Relaxed structures from a DFT study of an O vacancy holding one H in amorphous In-Hf oxide (In:Hf = 5:1)

They can include metastable forms and reference structures, such as a clean host or a free molecule. Learned potentials proposed many of the starting structures, and made any amorphous part.

A periodic cell (HHf10In50O94, charge +1), relaxed in r2SCAN:
155
Lattice="12.6214 0 0 0 12.6214 0 0 0 12.6214" pbc="T T T"
O 1.97 0.448 0.022
O 4.924 11.502 0.024
O 7.89 0.71 0.066
O 6.595 3.568 0.14
H 11.411 7.752 0.078
O 3.956 8.95 0.22
O 0.54 3.348 0.327
O 12.36 8.025 0.416
In 9.719 12.346 0.355
O 9.611 10.259 0.495
In 2.53 2.431 0.578
In 0.582 5.637 0.598
In 2.982 10.877 0.628
In 5.984 0.458 0.841
O 5.271 6.134 0.865
O 0.911 10.434 0.939
O 8.152 5.632 1.147
In 0.347 12.443 1.131
O 4.539 1.826 1.341
O 3.301 4.309 1.332
O 11.197 0.797 1.424
In 11.356 3.102 1.546
In 3.568 7.266 1.568
O 11.418 5.341 1.679
In 9.902 6.754 1.688
In 5.32 3.931 1.766
O 6.778 10.213 1.83
O 9.314 2.782 1.855
In 6.789 7.208 1.939
In 0.119 9.022 2.337
O 8.57 8.11 2.449
Hf 8.796 10.084 2.388
O 2.069 8.31 2.545
O 8.954 12.172 2.521
O 3.375 11.506 2.606
O 2.091 2.278 2.694
O 1.047 5.344 2.668
In 8.316 4.266 2.828
O 5.217 8.238 2.927
O 10.996 10.243 2.912
O 5.806 12.492 3.027
O 6.961 2.473 3.202
Hf 5.195 10.362 3.236
In 3.935 1.101 3.259
Hf 2.65 4.366 3.339
O 6.391 5.201 3.269
O 0.384 12.529 3.323
O 11.473 7.646 3.483
O 9.731 5.671 3.552
O 3.566 6.154 3.627
In 10.881 12.408 3.577
O 11.782 3.239 3.681
In 7.705 0.617 3.835
O 4.452 3.214 3.784
Hf 11.991 5.662 3.859
In 1.917 11.261 4.334
In 0.902 1.884 4.404
O 8.969 10.026 4.425
O 0.565 9.567 4.485
In 2.247 7.954 4.577
O 3.532 9.901 4.642
In 5.318 6.774 4.697
O 9.665 1.092 4.754
Hf 6.214 3.507 4.834
O 6.217 10.148 4.836
O 2.692 0.611 4.887
Hf 11.043 9.342 4.922
O 1.725 3.775 5.025
O 8.287 4.003 5.082
O 0.832 6.485 5.114
In 10.248 3.061 5.186
O 7.259 7.422 5.244
In 8.966 6.164 5.458
O 10.921 11.344 5.468
O 11.056 5.115 5.651
O 7.458 12.524 5.789
O 5.506 5.037 5.862
Hf 7.755 9.303 5.885
O 12.485 1.112 6.022
O 3.858 7.647 6.016
O 9.746 8.213 6.042
O 5.811 2.483 6.483
In 1.553 5.153 6.6
In 4.402 9.972 6.559
O 1.744 11.192 6.574
In 9.293 12.375 6.734
In 12.38 11.726 6.909
O 4.577 12.047 6.87
In 2.799 0.383 7.089
O 11.894 9.425 7.116
In 6.234 0.598 7.329
O 10.373 2.907 7.26
O 6.196 9.224 7.311
O 9.161 6.155 7.541
O 8.729 10.34 7.52
O 1.941 2.174 7.56
O 3.382 5.073 7.69
In 12.383 2.207 7.813
Hf 5.352 4.26 7.757
In 10.964 5.127 7.797
O 1.558 7.082 7.83
O 0.233 4.305 7.917
O 10.9 0.125 8.041
Hf 3.761 7.066 8.026
In 1.156 9.334 8.132
O 5.627 6.365 8.249
In 10.223 8.516 8.249
O 7.267 4.187 8.324
O 3.269 9.177 8.261
O 8.159 0.932 8.402
In 8.865 2.938 8.791
O 4.726 2.74 8.934
In 7.598 6.276 8.88
O 0.396 11.263 9.006
In 6.976 9.931 9.079
O 6.262 11.986 9.096
O 11.324 6.805 9.188
O 3.043 0.426 9.422
In 2.634 2.697 9.435
O 8.342 8.266 9.437
O 10.588 3.993 9.604
In 0.81 6.477 9.713
In 11.01 11.674 9.821
O 0.418 1.78 9.894
O 3.306 6.909 10.029
O 1.08 8.59 10.239
O 10.727 9.621 10.257
Hf 7.655 0.28 10.427
O 1.54 4.579 10.36
O 5.178 9.742 10.356
In 4.515 11.88 10.401
In 1.341 12.483 10.541
O 7.831 2.408 10.567
O 5.371 5.007 10.707
O 8.35 5.547 10.675
In 3.258 8.844 10.73
O 9.652 0.164 10.89
In 5.627 2.91 10.871
In 12.316 3.434 10.945
In 10.39 5.667 11.023
O 7.667 10.738 11.014
O 2.638 10.844 11.119
O 5.765 0.837 11.201
O 3.467 3.018 11.387
In 3.414 5.235 11.426
In 8.983 8.985 11.468
In 12.539 9.63 11.629
O 12.204 11.742 11.644
In 6.821 5.779 12.028
O 10.516 3.574 12.176
O 10.128 7.372 12.276
O 7.179 7.997 12.39
In 6.01 9.715 12.368
In 8.57 2.836 12.508
O 2.321 6.536 12.613

A periodic cell (HHf10In50O94, charge +1), relaxed in HSE06:
155
Lattice="12.6214 0 0 0 12.6214 0 0 0 12.6214" pbc="T T T"
O 1.942 0.472 0.026
O 2.325 6.492 0.007
O 4.927 11.505 0.023
O 7.881 0.71 0.076
O 6.599 3.565 0.149
H 11.412 7.779 0.092
O 3.952 8.95 0.214
O 0.537 3.355 0.326
O 12.345 8.07 0.417
In 9.7 12.344 0.365
O 9.589 10.27 0.491
In 2.53 2.44 0.59
In 0.592 5.6 0.608
In 2.987 10.869 0.629
In 5.975 0.461 0.839
O 5.287 6.155 0.891
O 0.922 10.444 0.955
In 0.346 12.44 1.137
O 8.121 5.646 1.162
O 4.543 1.824 1.345
O 11.19 0.774 1.413
O 3.312 4.293 1.369
In 11.345 3.1 1.539
In 3.569 7.255 1.563
O 11.423 5.353 1.676
In 9.882 6.724 1.654
O 9.306 2.817 1.844
In 5.32 3.942 1.765
O 6.778 10.183 1.831
In 6.788 7.27 1.91
In 0.13 9.023 2.344
O 8.59 8.103 2.421
Hf 8.806 10.075 2.389
O 2.069 8.283 2.546
O 8.956 12.158 2.538
O 3.379 11.49 2.599
O 2.092 2.268 2.699
O 1.04 5.31 2.676
In 8.308 4.273 2.834
O 5.218 8.231 2.94
O 11.002 10.236 2.914
O 5.807 12.486 3.017
O 6.979 2.444 3.231
Hf 5.202 10.362 3.24
In 3.937 1.099 3.252
O 6.379 5.145 3.275
O 0.376 12.532 3.324
Hf 2.655 4.351 3.356
O 9.728 5.682 3.54
O 11.499 7.654 3.516
O 3.571 6.143 3.626
In 10.884 12.391 3.582
O 11.768 3.211 3.672
In 7.713 0.603 3.84
O 4.453 3.184 3.8
Hf 11.988 5.667 3.856
In 1.924 11.261 4.336
In 0.897 1.877 4.399
O 8.989 9.986 4.427
O 0.586 9.572 4.473
In 2.256 7.94 4.57
O 9.684 1.08 4.749
In 5.318 6.756 4.692
O 3.548 9.919 4.654
Hf 6.216 3.491 4.831
O 6.246 10.159 4.828
O 2.698 0.603 4.869
Hf 11.05 9.332 4.925
O 1.722 3.754 5.037
O 8.301 3.998 5.065
O 0.855 6.468 5.114
In 10.246 3.049 5.186
O 7.259 7.412 5.231
In 8.962 6.157 5.444
O 10.93 11.336 5.468
O 11.048 5.105 5.634
O 7.473 12.55 5.795
O 5.529 5.033 5.86
Hf 7.755 9.287 5.882
O 12.524 1.112 6.05
O 3.859 7.644 6.002
O 9.756 8.204 6.069
O 5.817 2.486 6.504
In 1.559 5.148 6.599
In 4.401 9.993 6.564
O 1.735 11.224 6.566
In 9.295 12.356 6.736
In 12.378 11.727 6.914
O 4.57 12.065 6.893
In 2.791 0.397 7.065
O 11.909 9.433 7.128
In 6.244 0.598 7.326
O 10.384 2.891 7.256
O 6.187 9.241 7.308
O 9.121 6.091 7.508
O 8.718 10.341 7.505
O 1.96 2.171 7.588
O 3.388 5.094 7.655
In 12.408 2.233 7.808
Hf 5.355 4.266 7.754
In 10.941 5.122 7.777
O 0.214 4.321 7.889
O 1.558 7.084 7.854
O 10.883 0.078 8.04
Hf 3.756 7.075 8.018
In 1.152 9.336 8.148
In 10.226 8.546 8.248
O 3.255 9.189 8.23
O 5.628 6.359 8.258
O 8.158 0.94 8.408
O 7.255 4.177 8.36
In 8.86 2.939 8.785
In 7.603 6.271 8.876
O 4.707 2.788 8.966
O 0.403 11.269 9.01
O 11.296 6.822 9.133
In 6.971 9.936 9.074
O 6.268 11.995 9.097
O 8.346 8.276 9.413
O 3.041 0.43 9.451
In 2.637 2.678 9.462
O 10.561 4.008 9.591
In 0.761 6.476 9.702
In 11.018 11.674 9.831
O 0.406 1.801 9.893
O 3.344 6.945 10.028
O 1.08 8.588 10.244
O 1.551 4.59 10.32
O 10.727 9.628 10.256
O 5.164 9.771 10.348
Hf 7.655 0.291 10.427
In 4.519 11.895 10.405
In 1.342 12.486 10.547
O 7.834 2.407 10.573
O 8.352 5.6 10.687
In 3.261 8.863 10.727
O 5.366 5.014 10.755
O 9.643 0.129 10.902
In 5.621 2.922 10.887
In 12.307 3.457 10.941
In 10.405 5.694 10.996
O 7.655 10.72 11.003
O 2.64 10.85 11.132
O 5.762 0.849 11.2
O 3.455 3.034 11.404
In 3.393 5.249 11.372
In 8.979 8.989 11.46
In 12.545 9.632 11.624
O 12.224 11.727 11.634
In 6.821 5.784 12.04
O 10.519 3.526 12.169
O 10.121 7.382 12.27
O 7.167 8.014 12.38
In 6.006 9.727 12.351
In 8.568 2.831 12.505

A periodic cell (HHf10In50O94, charge +1), relaxed in r2SCAN:
155
Lattice="12.6214 0 0 0 12.6214 0 0 0 12.6214" pbc="T T T"
O 1.93 0.416 0.028
In 8.515 2.683 0.007
O 2.327 6.593 0.031
O 4.915 11.492 0.023
O 7.908 0.612 0.078
O 6.612 3.568 0.154
O 3.973 8.948 0.249
O 0.538 3.355 0.33
In 9.795 12.277 0.29
O 9.693 10.184 0.437
In 2.516 2.4 0.587
In 0.529 5.786 0.63
In 2.973 10.868 0.639
In 5.976 0.429 0.843
O 12.163 7.908 0.786
O 5.324 6.137 0.912
O 0.922 10.37 0.942
O 8.383 5.668 0.954
In 0.329 12.36 1.139
O 4.544 1.819 1.337
O 3.321 4.324 1.269
O 11.209 0.777 1.405
In 10.187 6.995 1.439
In 11.403 3.061 1.57
In 3.623 7.282 1.614
O 11.377 5.287 1.661
In 5.348 3.925 1.776
O 6.824 10.22 1.792
O 9.351 2.774 1.934
In 6.908 7.189 1.931
O 8.704 8.116 2.297
In 0.214 9.041 2.433
Hf 8.835 10.102 2.36
O 8.991 12.177 2.507
O 2.186 8.375 2.625
O 3.393 11.527 2.603
O 2.122 2.327 2.695
In 8.472 4.416 2.747
O 1.044 5.413 2.674
O 5.316 8.239 2.928
O 11.041 10.28 2.909
O 5.83 12.502 3.009
O 6.978 2.486 3.17
O 6.538 5.258 3.202
Hf 5.221 10.37 3.216
In 3.989 1.152 3.271
Hf 2.649 4.399 3.31
O 0.414 12.555 3.324
O 9.794 5.834 3.524
O 3.623 6.153 3.606
O 11.551 7.703 3.643
In 10.905 12.428 3.577
O 11.812 3.233 3.699
O 4.505 3.301 3.741
In 7.732 0.642 3.81
Hf 11.978 5.707 3.876
In 1.981 11.306 4.334
In 0.925 1.907 4.401
O 9.003 9.982 4.381
O 0.622 9.625 4.53
In 2.244 7.974 4.644
In 5.328 6.83 4.703
O 3.606 9.94 4.664
O 9.689 1.116 4.759
Hf 6.313 3.562 4.782
O 6.306 10.232 4.759
O 2.739 0.677 4.877
Hf 11.056 9.363 4.918
O 1.78 3.786 5.015
O 8.362 4.054 5.024
In 10.281 3.072 5.212
O 0.867 6.469 5.154
O 7.271 7.468 5.246
In 9.001 6.218 5.428
O 10.924 11.379 5.468
O 11.093 5.107 5.663
O 5.557 5.076 5.822
O 7.488 12.562 5.778
Hf 7.728 9.361 5.853
O 12.514 1.138 6.033
O 3.839 7.654 6.05
O 9.739 8.253 6.058
O 5.837 2.515 6.41
O 1.809 11.271 6.549
In 1.532 5.111 6.623
In 4.279 10.034 6.638
In 9.327 12.439 6.721
In 12.428 11.718 6.886
O 4.579 12.103 6.886
In 2.808 0.457 7.083
O 11.904 9.48 7.097
In 6.25 0.635 7.31
O 10.367 2.929 7.317
O 6.132 9.297 7.251
O 9.168 6.121 7.508
O 8.714 10.391 7.491
O 1.939 2.232 7.59
Hf 5.332 4.249 7.698
O 3.375 5.079 7.663
In 12.378 2.183 7.849
In 10.95 5.133 7.823
O 1.521 7.057 7.902
O 10.941 0.129 8.034
O 0.203 4.313 7.974
Hf 3.726 7.062 8.054
In 10.118 8.733 8.154
O 7.239 4.179 8.285
O 5.591 6.356 8.257
O 3.181 9.166 8.305
In 1.047 9.251 8.281
O 8.155 0.956 8.402
In 8.842 2.97 8.831
In 7.581 6.283 8.8
O 4.752 2.717 8.902
O 11.419 7.052 9.019
O 0.408 11.242 8.995
In 6.884 9.929 9.059
O 6.248 11.994 9.085
O 8.264 8.274 9.332
O 3.006 0.419 9.441
In 2.664 2.645 9.479
O 10.563 4.11 9.68
In 0.94 6.434 9.834
In 11.048 11.666 9.818
O 0.364 1.724 9.923
H 11.035 7.158 9.91
O 3.239 6.885 10.071
O 10.638 9.627 10.166
Hf 7.655 0.26 10.411
O 1.595 4.492 10.391
O 0.968 8.558 10.414
O 5.142 9.713 10.353
In 4.502 11.883 10.405
O 7.845 2.39 10.607
O 8.182 5.458 10.593
In 1.315 12.4 10.579
O 5.287 4.983 10.755
In 3.201 8.821 10.803
O 9.652 0.143 10.855
In 5.643 2.905 10.857
In 12.346 3.429 10.955
O 7.64 10.719 10.991
O 2.68 10.844 11.121
O 5.781 0.829 11.206
O 3.494 2.933 11.411
In 10.056 5.332 11.386
In 8.906 8.949 11.379
In 3.386 5.163 11.57
O 12.136 11.594 11.691
In 12.202 9.372 11.842
O 10.184 7.343 11.861
In 6.763 5.78 12.016
O 10.477 3.387 12.189
O 7.163 7.984 12.353
In 6 9.708 12.364

A periodic cell (HHf10In50O94, charge +1), relaxed in HSE06:
155
Lattice="12.6214 0 0 0 12.6214 0 0 0 12.6214" pbc="T T T"
O 1.911 0.423 0.031
O 4.921 11.498 0.018
O 7.902 0.641 0.088
O 2.338 6.561 0.052
O 6.623 3.571 0.166
O 3.967 8.952 0.25
O 0.529 3.338 0.327
In 9.756 12.283 0.314
O 9.661 10.203 0.445
In 2.517 2.396 0.592
In 0.514 5.812 0.625
In 2.974 10.871 0.636
In 5.974 0.434 0.839
O 12.145 7.933 0.78
O 5.336 6.158 0.933
O 8.337 5.698 0.997
O 0.927 10.381 0.963
In 0.319 12.36 1.132
O 4.551 1.815 1.338
O 3.334 4.309 1.278
O 11.198 0.763 1.383
In 10.153 6.976 1.406
In 11.399 3.08 1.554
In 3.627 7.281 1.618
O 11.377 5.311 1.665
In 5.348 3.937 1.772
O 6.818 10.206 1.789
O 9.353 2.817 1.895
In 6.904 7.201 1.948
O 8.709 8.113 2.293
In 0.212 9.039 2.435
Hf 8.83 10.093 2.369
O 8.989 12.166 2.527
O 2.174 8.344 2.631
O 3.394 11.502 2.595
O 2.124 2.323 2.69
O 1.034 5.395 2.666
In 8.472 4.425 2.753
O 5.317 8.232 2.948
O 11.042 10.273 2.917
O 5.826 12.501 3.001
O 7 2.452 3.204
O 6.532 5.216 3.204
Hf 5.227 10.371 3.223
In 3.999 1.161 3.261
Hf 2.644 4.391 3.303
O 0.403 12.561 3.317
O 9.791 5.842 3.528
O 3.629 6.139 3.597
In 10.908 12.409 3.582
O 11.799 3.205 3.684
O 4.512 3.287 3.735
O 11.575 7.707 3.671
In 7.733 0.62 3.824
Hf 11.973 5.712 3.871
In 1.991 11.305 4.324
In 0.917 1.899 4.385
O 9.024 9.956 4.392
O 0.644 9.628 4.519
In 2.231 7.962 4.643
In 5.309 6.822 4.717
O 3.631 9.963 4.682
O 6.354 10.248 4.734
O 2.748 0.675 4.844
O 9.709 1.103 4.755
Hf 6.317 3.555 4.774
Hf 11.056 9.358 4.926
O 1.779 3.764 5.008
O 8.371 4.05 5.008
In 10.275 3.064 5.203
O 0.884 6.445 5.159
O 7.259 7.46 5.244
In 8.991 6.215 5.422
O 10.941 11.375 5.473
O 11.087 5.093 5.646
O 5.573 5.075 5.822
O 7.507 12.583 5.792
Hf 7.725 9.349 5.853
O 3.814 7.644 6.045
O 12.571 1.129 6.06
O 9.74 8.24 6.076
O 5.843 2.518 6.423
O 1.813 11.311 6.525
In 1.54 5.088 6.615
In 4.254 10.064 6.66
In 9.34 12.423 6.72
In 12.439 11.708 6.897
O 4.568 12.129 6.913
In 2.8 0.486 7.036
O 11.914 9.481 7.106
O 6.117 9.337 7.243
In 6.259 0.634 7.308
O 10.374 2.902 7.299
O 9.136 6.058 7.485
O 8.714 10.389 7.478
O 1.964 2.231 7.62
O 3.378 5.087 7.632
Hf 5.336 4.254 7.694
In 12.398 2.196 7.846
In 10.944 5.131 7.795
O 0.189 4.309 7.937
O 1.506 7.04 7.948
O 10.934 0.08 8.036
Hf 3.704 7.057 8.055
In 10.109 8.764 8.152
O 7.232 4.175 8.308
O 5.581 6.354 8.27
In 1.021 9.215 8.315
O 3.152 9.164 8.283
O 8.154 0.959 8.407
In 8.838 2.967 8.803
In 7.579 6.28 8.799
O 4.752 2.76 8.935
O 11.372 7.082 8.968
O 0.415 11.227 8.998
In 6.87 9.933 9.059
O 6.252 12.001 9.091
O 8.254 8.283 9.312
O 3.01 0.425 9.478
In 2.69 2.626 9.501
O 10.553 4.1 9.636
In 11.057 11.665 9.833
O 0.334 1.723 9.915
In 0.931 6.412 9.875
H 11.042 7.199 9.872
O 3.236 6.899 10.081
O 10.636 9.63 10.179
Hf 7.659 0.271 10.411
O 1.634 4.455 10.358
O 0.967 8.553 10.43
O 5.131 9.73 10.351
In 4.51 11.896 10.416
O 7.859 2.397 10.601
O 8.184 5.498 10.605
In 1.323 12.39 10.574
O 5.29 4.994 10.813
In 3.209 8.828 10.805
O 9.649 0.111 10.876
In 5.652 2.921 10.875
In 12.369 3.438 10.953
O 7.63 10.709 10.981
O 2.688 10.842 11.132
O 5.789 0.842 11.204
In 10.097 5.357 11.292
O 3.507 2.929 11.434
In 8.898 8.957 11.375
In 3.38 5.151 11.568
O 12.171 11.57 11.674
In 12.221 9.382 11.842
O 10.147 7.338 11.871
In 6.775 5.801 12.036
O 10.478 3.445 12.166
O 7.157 8.002 12.347
In 5.994 9.713 12.361
In 8.526 2.711 12.603
